DFT results

A film, in (110) orientation, of WGeSi (roughly 9 Å in thickness, outermost Ge sites occupied by Sn) was studied in PBEsol, where its density of electronic states g(E) within roughly 0.2 eV on either side of the Fermi level equals 0.709 states/eV per atom.
Within LDA, a (001)-oriented surface of alpha-MoSi₂ (d_slab = 3.9 Å) is found to have a density of electronic states g(E) within roughly 0.2 eV on either side of the Fermi level of 1.230 states/eV per atom.
A film, in (0001) orientation, of intermetallic Zr₃Al (roughly 10 Å in thickness, outermost Zr sites occupied by Hf) was studied in WC, where its density of electronic states g(E) within roughly 0.2 eV on either side of the Fermi level equals 1.438 states/eV per atom.
Within PBE, TiNbGe4 (F222) is found to have a density of electronic states g(E) within roughly 0.2 eV on either side of the Fermi level of 0.363 states/eV per atom.
The (110) surface of Nb2WMo2 (C2/m) (8.5 Å film) was studied in PBE, where its density of electronic states g(E) within roughly 0.2 eV on either side of the Fermi level equals 0.819 states/eV per atom.
Within WC, a (001)-oriented surface of PdNiGe (palladium nickel germanide) (P4/nmm) (d_slab = 12.6 Å) is found to have a density of electronic states g(E) within roughly 0.2 eV on either side of the Fermi level of 0.194 states/eV per atom.
Within PBE, a (110)-oriented surface of ordered Ta₀.₅Nb₀.₅Tc (Fm-3m) (d_slab = 9.0 Å) is found to have a density of electronic states g(E) within roughly 0.2 eV on either side of the Fermi level of 0.818 states/eV per atom.
Within PBEsol, ordered Nb₀.₅Ta₀.₅C (P4/mmm) is found to have a density of electronic states g(E) within roughly 0.2 eV on either side of the Fermi level of 0.341 states/eV per atom and a mean magnitude of the group velocity on the Fermi surface of 8.587 10⁵ m/s.
Within PBEsol, a (0001)-oriented surface of intermetallic AuAg₃ (P6₃/mmc) (d_slab = 7.1 Å) (remark: doubtful) is found to have a density of electronic states g(E) within roughly 0.2 eV on either side of the Fermi level of 0.512 states/eV per atom.
Within r2SCAN, a film, in (001) orientation, of intermetallic CuAuSn (~13 Å thick ({001} of the parent tetragonal lattice), outermost Sn replaced by Sb) (remark: doubtful) is found to have a density of electronic states g(E) within roughly 0.2 eV on either side of the Fermi level of 0.378 states/eV per atom.
Within PW91, ordered Hf₀.₅Ti₀.₅Si (Pmc2₁) is found to have a density of electronic states g(E) within roughly 0.2 eV on either side of the Fermi level of 0.268 states/eV per atom.
CrB-type NiB was studied in LDA, where its density of electronic states g(E) within roughly 0.2 eV on either side of the Fermi level equals 0.299 states/eV per atom and its mean magnitude of the group velocity on the Fermi surface equals 4.571 10⁵ m/s.
Within PBE, a (001)-oriented surface of NbV₂Si₆ (niobium vanadium silicide) (C222) (d_slab = 12.9 Å) is found to have a density of electronic states g(E) within roughly 0.2 eV on either side of the Fermi level of 0.660 states/eV per atom.
Within revPBE, hcp Ag is found to have a density of electronic states g(E) within roughly 0.2 eV on either side of the Fermi level of 0.280 states/eV per atom and a mean magnitude of the group velocity on the Fermi surface of 13.38 10⁵ m/s.
Within PBEsol, a (010)-oriented surface of TiTaNbC₃ (titanium tantalum niobium carbide) (Imm2) (d_slab = 4.4 Å) is found to have a density of electronic states g(E) within roughly 0.2 eV on either side of the Fermi level of 0.431 states/eV per atom.
L12 NiAu3 (Pm-3m) was studied in PBE (remark: doubtful), where its density of electronic states g(E) within roughly 0.2 eV on either side of the Fermi level equals 0.591 states/eV per atom and its mean magnitude of the group velocity on the Fermi surface equals 5.403 10⁵ m/s.